Calculations on the transfer of one hydrogen atom from HCOOH* to the surface, leaving COOH*, on Rh(211) initially covered with 1.7 EtCp groups/nm² (1.78 nm² cell) with r2SCAN+rVV10//rev-vdW-DF2 (remark: the same calculation in rev-vdW-DF2 missed its lab check on clean surfaces' barriers; any barrier to entering the layer is left out; the slab's lower magnetic state isn't used) yield a transition-state energy referenced to the vapour-phase reactant of -1.10 eV.
Calculations on the dissociation of adsorbed HCOOH to adsorbed HCO and OH on the Ru(0001) surface with CH₂CHCH₂ preadsorbed at a coverage of 2.9 nm⁻² (1.02 nm² cell) with rev-vdW-DF2 (remark: this method missed its lab check on clean surfaces' barriers; any barrier to entering the layer is left out) yield a transition-state energy referenced to the vapour-phase reactant of -0.61 eV.
With optB88-vdW//rev-vdW-DF2, we obtain for the reaction AlH3(N(CH3)3)* → AlH2(N(CH3)3)* + H* on Ir(111) precovered with 2.5 Me-amd per nm² (1.61 nm² cell, Me-amd: N,N'-dimethylacetamidinate) (remark: the same calculation in rev-vdW-DF2 missed its lab check on clean surfaces' barriers) a transition-state energy referenced to the vapour-phase reactant of -2.97 eV.
With r2SCAN+rVV10//rev-vdW-DF2, we obtain for the surface reaction MoO₂Br₂_ads → MoOBr₂_ads + O_ads on Mo(321) with 5.4 × 10¹⁴ cm⁻² of preadsorbed Si (1.11 nm² cell) (remark: the same calculation in rev-vdW-DF2 missed its lab check on clean surfaces' barriers) a transition-state energy referenced to the vapour-phase reactant of -4.11 eV and a ΔETS relative to the clean surface (gas-phase reference for both) of 2.86 eV.
Calculations on the reaction Ni(tmeda)Cl2* → Ni(CH3N(CH2)CH2CH2N(CH3)CH3)Cl2* + H* on Ni/Si-terminated NiSi(111) precovered with 2.6 H per nm² (1.54 nm² cell, tmeda: tetramethylethylenediamine) with RPBE//rev-vdW-DF2 (remark: only an estimate, as no saddle converged; may be bound too weakly, as this method favours another spin) yield a transition-state energy referenced to the vapour-phase reactant of 2.38 eV.
With RPBE//rev-vdW-DF2, we obtain for SiH₃CH₃* → CH₃* + SiH₃* on Br-precovered, Si-terminated TaSi₂(101̄2) (7.9 Br/nm²) (1.53 nm² cell) (remark: the layer has a lower arrangement that the search missed; the surface itself rearranges; the layer rearranges into a higher form than its reference, and a lower one may exist; may include a further rebuilding of the surface) a transition-state energy referenced to the vapour-phase reactant of 5.05 eV.